{"formula": "Cu2RbCsS4", "sg": "C2/m", "case": "2:2 superlattice", "xc": "r²SCAN", "average electron effective mass [m_0]": 0.85}